GW (G0W0@PBE) run on ScAlN2 [P4/mmm], +2.4% [110] uniaxial strain finished: calculated smallest direct gap = 1.733 eV
HSE06@PBE run on defect chalcopyrite ZnGa2S4, with the lattice vectors of CdGa2S4 finished: calculated smallest direct gap = 3.068 eV
HSE06@PBE run on AlBN2 [P-4m2], (001) plane strained biaxially by +4.5% finished: calculated smallest direct gap = 4.044 eV
HSE06@PBE run on Al3PSb2 [I-4m2] finished: calculated smallest direct gap = 1.466 eV